First-principles data

[ωB97X-D3(BJ)] the gas-phase ligand exchange Hf(N(CH3)2)3Cp + Al(CH3)3 → Hf(N(CH3)2)2(CH3)Cp + Al(N(CH3)2)(CH3)2: r_Hf–C (new bond in product 1) = 2.26 angstrom, MBO of the newly formed Hf–C bond in product 1 = 1.06, first product's Hirshfeld charge on hafnium = 0.61 e, distance between the newly bonded Al and N atoms in the second product = 1.78 angstrom, Mayer's bond order for the new aluminum-nitrogen bond in the second-listed product = 1.14, net charge on Al in the second product from Hirshfeld population analysis = 0.57 e